Calculated properties

1. Ta3PtN (Pm-3m): r2SCAN density of states within about 0.2 eV of the Fermi energy 0.697 states/eV per atom
2. CuZrSe2 (P-3m1), cell parameters taken from LiZrSe2: HSE06 density of states within about 0.2 eV of the Fermi energy 0.339 states/eV per atom, mean magnitude of the group velocity on the Fermi surface 6.125 10⁵ m/s
3. ZnMoN2 (P6_3mc): PBEsol density of states within about 0.2 eV of the Fermi energy 0.036 states/eV per atom
4. CaLaAuGa (F-43m): mBEEF density of states within about 0.2 eV of the Fermi energy 0.599 states/eV per atom, mean magnitude of the group velocity on the Fermi surface 5.138 10⁵ m/s
5. PdSi (P4/nmm): AM05 density of states within about 0.2 eV of the Fermi energy 0.257 states/eV per atom, mean magnitude of the group velocity on the Fermi surface 7.137 10⁵ m/s
6. Zr2Se (P4/nmm): LDA density of states within about 0.2 eV of the Fermi energy 0.684 states/eV per atom
7. ZrTaAlC (P63mc), on the lattice of TiTaAlC: HISS+SOC density of states within about 0.2 eV of the Fermi energy 0.235 states/eV per atom
8. Zn3Ag (P-6m2), cell parameters taken from Au3Ag: HSE06 (remark: doubtful) density of states within about 0.2 eV of the Fermi energy 0.269 states/eV per atom, mean magnitude of the group velocity on the Fermi surface 10.05 10⁵ m/s